Calculated properties

Q: What does r²SCAN on HSE06 geometries give for the vacancy–N complex (V_Zn–N_O) in wurtzite zinc oxide (charge 0, spin 1/2, about C1 symmetry, nucleus: N with 1 O at 1.37 Å and 2 Zn at 1.99 Å, part of the defect and with the most spin) (remark: this charge is never the stable one)?
A: The quadrupolar coupling constant C_Q for nitrogen-14 is -5.52 MHz and the spin density integrated over the atom's Voronoi cell is 0.696 electrons.

Q: What does r²SCAN+rVV10 with HSE06 band edges give for Ti on Zn's site in ZnTe (space group F-43m) (remark: spin-orbit coupling matters here, and is left out; less sure for a partly filled d or f shell; a charge may not be stable; this method missed its lab check)?
A: The transition level ε(+2/+1) measured from the VBM is 0.18 eV, the transition level ε(+2/+1) measured down from the CBM is 2.14 eV, the acceptor ionization energy (0/-1) is 2.32 eV and the transition level ε(0/-1) measured down from the CBM is 0.00 eV.

Task: estimate the r²SCAN+rVV10 with PBEsol's Born charges and ε∞ result for Be-substituted rocksalt MgO (4 Be_Mg per 16-f.u. cell) (one quasi-random cell, (111) film at +1% biaxial strain, space group P1, pseudocubic axes a ≤ b ≤ c, single domain at 0 K and fixed strain) (remark: this method missed its lab check; for one orientation of the dopants; r2SCAN+rVV10 misses the rise in permittivity seen in real (Be,Mg)O films).
Answer: mean static dielectric constant ε_0 9.84, out-of-plane ε(0) 9.31, static dielectric constant along a 9.46, b-axis static k value 9.89 and static dielectric constant along c 10.2

Q: What does r²SCAN+rVV10 give for single Mn atom on suspended single-layer GaS with one V_S in the top face (where it lands from above)?
A: The QTAIM charge of Mn is 0.41 e, the Hirshfeld moment on Mn is 3.78 Bohr magnetons, the total spin moment of the cell is 3 Bohr magnetons and the r_min(Mn–Ga) is 2.49 Å.

Task: estimate the ωB97M(2)//PBE0-D3(BJ) result for the gas-phase reaction Al(EtCp)(CH3)2 → AlH(CH3)2 + cyclo[C(CHCH3)CHCHCHCH] (remark: the same calculation in ωB97M-V missed its lab check).
Answer: ΔH_298K of reaction 178.4 kJ mol⁻¹

Task: estimate the r²SCAN ΔSCF on r²SCAN+rVV10 geometries result for an N atom (bonded to 2 H and C, and to Si of the surface) of intact adsorbed MeNH2 on clean Si-Co-Si trilayer-terminated CoSi2(111) (coverage 0.91 per nm²) (remark: its lab check passed, but had no case like this).
Answer: N 1s binding energy (referenced to the Fermi level, calibrated to one measured line) 400.94 eV

Task: estimate the r²SCAN+rVV10//rev-vdW-DF2 result for (CH3)3CNH2* → (CH3)3CNH* + H* on the Mo/Si-terminated (110) surface of tetragonal MoSi2 (remark: the same calculation in rev-vdW-DF2 missed its lab check).
Answer: E_TS − E_IS, with the adsorbed reactant as initial state 1.46 eV and transition-state energy referenced to the vapor-phase reactant 0.04 eV

Q: What does r²SCAN+rVV10 give for an unsupported 8-cation-layer slab model of the (01-12) surface of α-Al2O3 (corundum, R-3c) (indexed on a 4.8 × 4.8 × 13.0 Å cell, with 1 NH3 taken up on each face per 24 Å² cell) (remark: not checked against measurements)?
A: The interlayer spacing between cation layers 1 and 2 (numbered from the surface, averaged over both faces) is 1.322 Å, the interlayer spacing between cation layers 2 and 3 (numbered from the surface, averaged over both faces) is 2.100 Å, the interlayer spacing between cation layers 3 and 4 (numbered from the surface, averaged over both faces) is 1.405 Å and the interlayer spacing between cation layers 4 and 5 (numbered from the surface, averaged over both faces) is 2.060 Å.

Task: estimate the PBEsol result for Cl substituting for Ni at the (011) twin boundary in MnP-type NiSi (one solute atom per 0.66 nm²) (remark: not checked against measurements).
Answer: solute binding energy at the most stable site relative to a substitutional site in bulk NiSi, negative if bound -0.81 eV

Task: estimate the r²SCAN+rVV10 result for the reaction Hf* + 4 F* + Sn(acac)2(g) → HfF3(acac)(g) + SnF(acac)(g) at the added Hf atom (originally bonded to 6 F) on HfF4(100) with one added HfF4 unit (1.52 nm² cell) (remark: this method missed its lab check on which materials etch).
Answer: overall reaction energy per atom removed 1.59 eV

Q: What does optB88-vdW//rev-vdW-DF2 give for MoOBr2 adsorbed on Mo/N-terminated β-Mo2N(001) (remark: the same calculation in rev-vdW-DF2 missed its lab check; some starts fell apart, so it may be short-lived)?
A: The adsorption energy E_ads (negative = bound) is -4.83 eV and the energy of formation from Mo(s), HBr(g), H2O(g) and H2(g) is -4.21 eV.

Q: What does r2SCAN give for an In atom (neighbours O at 2.13, 2.18, 2.18, 2.23, 2.25 and 2.31 Å; nearest metal Zn at 3.17 Å; 3.55 Å from the defect) at interstitial H (charge 0; as H on metal; nearest metals Zn at 1.8 Å, In at 2.4 Å, Zn at 2.6 Å, In at 2.7 Å and Zn at 2.8 Å) in a-InGaZnO4 (low density, 5.24 g/cc) (remark: a learned potential made the glass; the structure isn't a minimum in HSE06; this method's Ga and In couplings were 30 to 70% too small in two measured radicals; the isotropic part lacks core polarization; this form is never the stable one in HSE06)?
A: The isotropic hyperfine parameter a for In-115 is -37.6 MHz, the smallest-magnitude principal value of the ¹¹⁵In hyperfine tensor is -36.8 MHz, the middle eigenvalue of the In-115 hyperfine matrix (ordered by magnitude) is -37.5 MHz and the principal ¹¹⁵In hyperfine coupling constant of greatest magnitude is -38.5 MHz.

Task: estimate the scalar-relativistic PBE0 result for the Ti + Zr system (two neutral atoms in free space) (lowest electronic state found, relative to the separate atoms) (remark: not checked against measurements).
Answer: interaction energy at a separation of 2 Å -1.889 eV

Task: estimate the harmonic transition-state theory on rev-vdW-DF2 result for the elementary step AlH3* + CuCl* → AlH3Cl* + Cu* on Al-terminated θ-CuAl2(001) (remark: this method missed its lab check on barriers; the surface itself rearranges; the saddle is only one stage's, and another may be higher; DFT didn't follow the whole path).
Answer: base-10 logarithm of the per-site reverse rate constant in s⁻¹ at 300 °C and unit coverages 9.5

Q: What does RPBE + transition-state theory with r²SCAN vibrations give for an Au interstitial (Au_i) in intermetallic AuAl (space group #11) (cell with β = 92°) (remark: the same calculation in r2SCAN missed its lab check on diffusion in compounds)?
A: The log₁₀(D_def/(cm² s⁻¹)) at 300 °C across (100) is -8.6.

Q: What does rev-vdW-DF2 give for the surface reaction WBr5* + SiH3* ⟶ WBr4* + SiH3Br* on the Si-terminated tetragonal WSi2(112) slab (remark: further bonds break past the saddle)?
A: The transition-state W–Br bond length for the bond being broken is 3.35 Å, the length of the forming Br-Si bond in the transition state is 3.49 Å, the imaginary frequency of the transition state (magnitude, rigid slab) is 38 1/cm, the net Bader charge of the adsorbate at the transition state is -1.75 e and the ΔZPE‡ (forward) is -0.01 eV.

Task: estimate the rev-vdW-DF2 result for the surface step CH3CH2CH(ads) → CH3CH2C(ads) + H(ads) on CsCl-structured RuSi(110) with mixed Ru/Si termination.
Answer: transition-state C–H bond length for the bond being broken 1.57 Å, imaginary frequency of the transition state (magnitude, rigid slab) 694 1/cm, net Bader charge of the adsorbate at the transition state -0.94 e and ΔZPE‡ (forward) -0.09 eV

Task: estimate the transition-state theory on optB88-vdW//r²SCAN+rVV10 result for MoF6 adsorbed on a full inhibitor layer of acetylacetone (enol) (bound by Hacac → C5H7O2* + ½ H2; 2.7 per nm²), less one molecule per cell, on clean (110) facet of W (1.48 nm² cell, gas at 10 Pa) (remark: not checked against measurements; with estimated vibrations).
Answer: log10 of the equilibrium fractional coverage by the intact molecule at 400 °C, ignoring reactions 0.0

Q: What does r2SCAN give for Ca-doped polar orthorhombic (Pca2_1) ZrO2 with Ca on 3.12% of cation sites, compensating vacancies on 1.56% and uncompensated vacancies on 3.12% of the O sites (stress-free, one quasi-random Zr31CaO61 cell, single domain, axis 1 the long one and 3 along the polarization as counted from fluorite) (remark: not checked against measurements)?
A: The piezoelectric tensor component d33 is -2.9 pm/V, the piezoelectric tensor component d31 is -1.7 pm/V, the piezoelectric tensor component d32 is -3.0 pm/V, the piezoelectric tensor component d15 is -2.4 pm/V, the piezoelectric tensor component d24 is 8.9 pm/V and the film piezoelectric modulus d33,f under substrate clamping, along c is -4.39 pm/V.

Q: What does ωB97M-V/SMD//B3LYP-D4 give for the aqueous cleavage of the Si-N bond of Si(OH)3-NHSiH3 (a cluster model of silicon nitride) by water (helped by NH4⁺) (3 further explicit waters, etchant at 1 mol/L, associative path) (remark: this method missed its lab check)?
A: The Gibbs free energy of the product complex relative to the separated reactants at 25 °C is -7.0 kJ mol⁻¹.

Task: estimate the r²SCAN+rVV10 result for layered hexagonal GaN alloyed with In (33.3% of the cation sublattice), flat layers imposed (stress-free, one quasi-random Ga32In16N48 cell) (remark: not checked against measurements).
Answer: cell parameter a 3.438 Å and unit-cell parameter c 4.826 Å

Task: estimate the CCSD(T)//ωB97X-D3(BJ) result for the gas-phase dissociative ionization e⁻ + Mo(CNMe) → Mo + CNMe⁺ + 2 e⁻ (CNMe: methyl isocyanide) (remark: not checked against measurements; a ground state's spin is unsure).
Answer: thermodynamic energy threshold E_thr at 0 K 11.86 eV

Task: estimate the LAK on r²SCAN geometries result for an O atom (bonded to 1 In, 1 Ga and 2 Zn; 3.08 Å from the defect) at interstitial H (charge -1; as a hydroxyl; nearest metals Zn at 2.3 Å, Ga at 2.4 Å, Ga at 2.4 Å, In at 2.8 Å and In at 3.2 Å) in non-crystalline In–Ga–Zn oxide with [In]:[Ga]:[Zn] = 1:3:2 (remark: such values missed their lab check; a learned potential made the glass; metals trap two of the electrons, and in HSE06 such forms are almost never as stable as charge +1; includes a lasting rearrangement of the glass).
Answer: ¹⁷O quadrupolar coupling constant C_Q 3.03 MHz

Q: What does ωB97M-V/SMD//B3LYP-D4 with no outer waters give for the aqueous conversion of [MoF4(H2O)2] (octahedral, triplet) to [MoF4(H2O)3] (capped octahedral, triplet) (balanced by liquid water) (remark: not checked against measurements; a structure keeps a stray imaginary mode)?
A: The ΔG⦵ at 25 °C is 19.7 kJ mol⁻¹.

Task: estimate the r²SCAN+rVV10 result for a free-standing (210) film of 11 cation layers cut from rock salt (Fm-3m) MgO (bare) (remark: not checked against measurements).
Answer: interlayer spacing between cation layers 1 and 2 (numbered from the surface, averaged over both faces) 0.955 Å, interlayer spacing between cation layers 2 and 3 (numbered from the surface, averaged over both faces) 0.734 Å, interlayer spacing between cation layers 3 and 4 (numbered from the surface, averaged over both faces) 1.080 Å, interlayer spacing between cation layers 4 and 5 (numbered from the surface, averaged over both faces) 0.909 Å and interlayer spacing between cation layers 5 and 6 (numbered from the surface, averaged over both faces) 0.936 Å

Task: estimate the PBEsol on r²SCAN geometries result for Ag on Ta's site in amorphous Ta36Si14N50 (mean over sites) (remark: not checked against measurements; a learned potential made the glass; only 1 site gave a value).
Answer: E_sub (vs. bulk Ag and bulk Ta) 2.81 eV

Q: What does r2SCAN give for a C interstitial defect (C_i) in rhodium (space group #225) (108-site supercell)?
A: The q_Bader(C) is -0.56 e, the shortest carbon-rhodium distance is 2.00 Å, the coordination number of C is 6, the Ω_rel is 8.2 Å³ and the average principal value of the force-dipole tensor is 14.5 eV.

Task: estimate the optB88-vdW//rev-vdW-DF2 result for the CH2C adsorbate on Ru(0001) (remark: the same calculation in rev-vdW-DF2 missed its lab check).
Answer: formation energy with CH4(g) and H2(g) as reference states 1.38 eV

Task: estimate the r²SCAN-D4//ωB97X-D3(BJ) result for the gas-phase ion-pair formation e⁻ + PHMe → PH⁻ + CH3⁺ + e⁻ (remark: not checked against measurements).
Answer: thermodynamic energy threshold E_thr at 0 K 11.89 eV

Q: What does r²SCAN+rVV10 give for Mg single atom on freestanding graphene with a V_6 hole (one C6 ring removed) edged by 6 substitutional N atoms (where it lands) (remark: this method missed its lab check)?
A: The atom-to-midplane distance of the sheet is 0.00 Å.

Q: What does r²SCAN + T-matrix and Boltzmann transport give for an Ag-for-Ga substitution (Ag_Ga) in zinc blende gallium arsenide (charge -2, no free-carrier scattering, 1e20 defects/cm³) (remark: this method missed its lab check on dopants that give free carriers; the defect's scattering is probably a little low)?
A: The phononic thermal conductivity k_ph at 200 K is 33.7 W m⁻¹ K⁻¹, the phononic thermal conductivity k_ph at 400 K is 18.9 W m⁻¹ K⁻¹ and the phononic thermal conductivity k_ph at 600 K is 13.2 W m⁻¹ K⁻¹.

Task: estimate the r²SCAN+rVV10 result for single Ru atom on free-standing monolayer 1H-WSe2 with a V_WSe6 vacancy complex (one W and its six Se neighbours missing) (where it lands).
Answer: QTAIM charge of Ru -0.35 e, Hirshfeld moment on Ru 1.22 Bohr magnetons, total spin moment of the cell 4 Bohr magnetons and r_min(Ru–W) 2.41 Å